DFT results

| Formula | Space group | Case | Method | Directional harmonic mean hole mass ⟨1/mh*⟩⁻¹ [m_e] |
|---|---|---|---|---|
| K2PbSnBr6 | P4/mmm | at 1 GPa | DFT-PBE | 0.084 |